DFT results

Cs single atom on pristine 1T-phase PtS$_2$ monolayer, free-standing was studied in HSE06+rVV10 on r2SCAN+rVV10 geometries (remark: not checked against measurements), where its cross-layer diffusion barrier starting at the landing site equals 8.42 eV.

the reaction Ir(CH2CHCHCH2)* → Ir* + CH2CHCHCH2* on Ir(100) was studied in rev-vdW-DF2 (remark: this method missed its lab check), where its reaction barrier measured from the adsorbed reactant equals 0.95 eV.

interstitial H near the interface of Si3N4 on GaN(1-100) (0.0 Å into the GaN from interface 2, bonded to 1 N at charge +1, bonded to 1 Si at charge -1, Fermi level at the VBM of GaN, against H2 molecules) was studied in HISS (remark: one site in one model; its depth differs with its charge; not checked against measurements), where its formation energy of the +1 charge state equals -3.14 eV and its formation energy of the -1 charge state equals 4.78 eV.

Within HISS, interstitial H next to interstitial O in monoclinic HfO2 [P21/c] (net spin 0 μB at charge +1 and 1 μB at charge 0, in a metastable form at charge 0) (remark: a lower electronic state was found; one charge is never the lowest (negative U); the host also self-traps holes; such barriers missed their lab check, and real ones can be far lower) is found to have a hole capture barrier E$_b$ (classical, CCD, initial charge state q = 0) of 0.00 eV.

the reaction Mo(Cp)* + H* → Mo* + CpH* on Si-terminated Mo5Si3(110) was studied in optB88-vdW//rev-vdW-DF2 (remark: this method puts whole depositions too far uphill), where its reaction energy with each species adsorbed separately equals 2.26 eV.

an Al/Cu-terminated η2-CuAl(001) slab (axes b < c < a) with adsorbed CH$_3$O (slab cell with a surface area of 1.23 nm²) was studied in r2SCAN+rVV10//rev-vdW-DF2 (remark: not checked against measurements), where its integral formation energy per adsorbate at 0.8 nm⁻² coverage, vs. CH$_4$(g), H$_2$O(g) and H$_2$(g) equals -0.27 eV.

The etch reaction AlF3(s) + 2 CH3COOH(g) → AlF(CH3COO)2(g) + 2 HF(g) of bulk AlF3 [R-3c] was studied in r2SCAN+rVV10, where its energy change of the overall reaction per etched atom equals 2.98 eV.

Within r2SCAN with HSE06 band edges, interstitial Ag in tetragonal lead titanate [P4mm] (remark: a lower state may be missing) is found to have a zero-phonon transition energy for electron capture by the q = +3 defect of 2.38 eV, a reorganisation energy λ for electron capture by a centre of charge +3 of 0.95 eV, a mean phonon energy E$_{ph}$ for capture of an electron by the +3 charge state of 71 meV, a lower limit of the Huang-Rhys parameter for electron capture at q = +3 of 13.4, a classical barrier for electron capture by multiphonon emission at a center of charge +3 of 0.53 eV and a PL FWHM (300 K, electron capture, initial charge +3) of 0.65 eV.

Si incorporated on the O sublattice in MgZnO$_2$ [Pmc2$_1$] (ordered alloy structure, 2a position with a local environment of 2 Mg and 2 Zn, site–neighbour distances averaging 1.98 Å) was studied in r2SCAN with HSE06 band edges (remark: an unsure finite-size correction; a charge may not be stable), where its ZPL (h⁺ capture at q = +3) equals 2.51 eV, its Franck–Condon shift for hole capture at charge +3 equals 1.09 eV, its mean phonon energy E$_{ph}$ for capture of a hole by the +3 charge state equals 49 meV, its HR factor S, lower limit (h⁺ capture, charge state +3) equals 22.4, its classical activation barrier to radiationless hole capture at a centre of charge +3 equals 0.47 eV and its luminescence band width at room temperature for capture of a hole by the defect with charge +3 equals 0.63 eV.

An O atom (bonded to 1 In and 3 Zn; 3.53 Å from the defect) at an O vacancy (charge +2; the missing O was bonded to 2 In and 1 Zn; nearest metals In at 2.4 Å, Zn at 2.6 Å, In at 2.8 Å, In at 3.0 Å and In at 3.1 Å) in a-InZnO (In:Zn = 2:1) was studied in HSE06 on r2SCAN geometries (remark: such values missed their lab check; a learned potential made the glass), where its C_Q(¹⁷O) equals -1.25 MHz.

Within r2SCAN molecular dynamics, the recoil ejection of F from the surface of F-modified Cu(111) (6.1 F nm⁻² added to the bare surface) (outermost F atom with 3 F-Cu bonds to the surface, 4.32 eV recoil along the outward surface normal, 0.66 nm² cell, 0 K, single trajectory) is found to have a maximum attractive force on the departing F atom of 2.62 eV/Å, an outward normal displacement of F at peak force of 0.71 Å, an ejection angle from the surface normal as the F clears the surface of 0 deg, an in-plane kinetic energy of F on leaving the surface of 0.00 eV, an E$_k$(slab) when the F gets clear of the surface of 0.08 eV and a maximum slab-atom displacement d$_{max}$ as the F clears the surface of 0.13 Å.

An O atom (neighbours Ga at 1.84 Å (which has 4 O), Ga at 1.88 Å (5 O), Zn at 2.03 Å (4 O)) in a-InGaZnO (In:Ga:Zn = 1:2:1) (quenched structure 5, no defects, broadening of 1 eV, energy axis shifted so the ZnO peak matches experiment) was studied in r2SCAN with half a core hole (remark: such values missed their lab check; a learned potential made the glass), where its O K-edge absorption onset at a cross section of 0.25 Mb equals 532.55 eV, its centre of gravity of the oxygen K-edge X-ray absorption spectrum over 528–548 eV equals 538.95 eV, its location of the 1st of 2 maxima in the O K-edge absorption cross-section equals 536.4 eV and its O K-edge photoabsorption peak location (no. 2 of 2) equals 544.7 eV.